DFT results

crystal  system  theory  remark  result
amorphous In-Ga-Zn oxide (In:Ga:Zn = 2:1:1)  In atom (bonded to 6 O; 3.85 Å from the defect) at interstitial H (charge -1; as H on metal; nearest metals Zn at 1.6 Å, In at 2.0 Å, In at 2.4 Å, Zn at 2.8 Å and Ga at 3.7 Å)  r²SCAN  such values missed their lab check, which had only other elements; a learned potential made the glass; usually not the lowest form at this charge; includes a lasting rearrangement of the glass  quadrupole coupling C_Q of ¹¹⁵In -159 MHz; field-gradient asymmetry η 0.28
amorphous indium gallium zinc oxide with an atomic ratio of In:Ga:Zn = 3:2:1  In atom (bonded to 6 O; to 5 O without the defect; 3.53 Å from the defect) at interstitial H (charge -1; as a hydroxyl; nearest metals Zn at 2.3 Å, Ga at 2.5 Å, In at 2.7 Å, In at 2.7 Å and In at 2.7 Å)  r²SCAN  such values missed their lab check, which had only other elements; a learned potential made the glass; it may ionize in a larger cell; metals trap two of the electrons, and in HSE06 such forms are almost never as stable as charge +1; includes a lasting rearrangement of the glass  quadrupole coupling C_Q of ¹¹⁵In 171 MHz; field-gradient asymmetry η 0.13
amorphous InGaZnO4  In atom (bonded to 5 O; 3.52 Å from the defect) at an O vacancy holding one H (charge +1; as H on metal; the missing O was bonded to 1 In, 1 Ga and 1 Zn; nearest metals In at 1.9 Å, Ga at 2.3 Å, Zn at 2.4 Å, In at 2.8 Å and In at 3.4 Å)  LAK on r²SCAN geometries  such values missed their lab check, which had only other elements; a learned potential made the glass  quadrupole coupling C_Q of ¹¹⁵In -171 MHz
amorphous indium gallium zinc oxide with an atomic ratio of In:Ga:Zn = 1:1:2  In atom (bonded to 5 O at 2.06 to 2.29 Å), pristine, quenched model 2  HSE06 on r²SCAN geometries  such values missed their lab check, which had only other elements; a learned potential made the glass  quadrupole coupling C_Q of ¹¹⁵In -199 MHz
a-In-Ga-O (cation ratio In:Ga = 1:1)  In atom (bonded to 6 O; 3.26 Å from the defect) at an O vacancy (charge +2; the missing O was bonded to 2 In and 1 Ga; nearest metals In at 2.1 Å, Ga at 2.5 Å, In at 2.6 Å, In at 3.2 Å and In at 3.3 Å)  HSE06 on r²SCAN geometries  such values missed their lab check, which had only other elements; a learned potential made the glass; includes a lasting rearrangement of the glass  quadrupole coupling C_Q of ¹¹⁵In 216 MHz
amorphous In-Ga-Zn oxide (In:Ga:Zn = 5:1:6)  In atom (bonded to 5 O; to 6 O without the defect; 2.66 Å from the defect) at an O vacancy (charge 0; the missing O was bonded to 2 In, 1 Ga and 1 Zn; nearest metals Ga at 1.6 Å, In at 1.8 Å, Zn at 2.3 Å, In at 2.7 Å and In at 3.5 Å)  LAK on r²SCAN geometries  such values missed their lab check, which had only other elements; a learned potential made the glass  quadrupole coupling C_Q of ¹¹⁵In -284 MHz
amorphous In-Ga-Zn oxide (In:Ga:Zn = 10:1:1)  In atom (bonded to 6 O at 2.08 to 2.30 Å), defect-free, quenched sample 4  LAK on r²SCAN geometries  such values missed their lab check, which had only other elements; a learned potential made the glass; the sign means little, as η is near 1  quadrupole coupling C_Q of ¹¹⁵In 133 MHz
a-In-Ga-O (cation ratio In:Ga = 3:1)  In atom (bonded to 5 O; to 6 O without the defect; 2.40 Å from the defect) at interstitial H (charge +1; as a hydroxyl; nearest metals In at 2.4 Å, Ga at 2.7 Å, In at 2.7 Å, In at 2.8 Å and In at 2.9 Å)  HSE06 on r²SCAN geometries  such values missed their lab check, which had only other elements; a learned potential made the glass  quadrupole coupling C_Q of ¹¹⁵In -179 MHz